Simulation summary

[a thermal average over PBEsol's bands (fitted to HSE06's)] 4H-zinc monosulfide (P63mc): conduction-band conductivity mass m*_σ based on HSE06 band energies = 0.211 m_e
[a thermal average over PBEsol's bands (fitted to HSE06's, with spin-orbit coupling)] Ba2GeSe2S2 (Ama2): conduction-band conductivity mass m*_σ based on HSE06 band energies = 0.647 m_e, hole conductivity effective mass (HSE06 bands) = 1.012 m_e
[a thermal average over PBEsol's bands (fitted to HSE06's)] MgZnSe2 (P-4m2), carriers: electrons: conduction-band conductivity mass m*_σ based on HSE06 band energies = 0.182 m_e
[a thermal average over PBEsol's bands (fitted to HSE06's)] InGaAl2O6 (C2/c): conduction-band conductivity mass m*_σ based on HSE06 band energies = 0.369 m_e, hole conductivity effective mass (HSE06 bands) = 2.559 m_e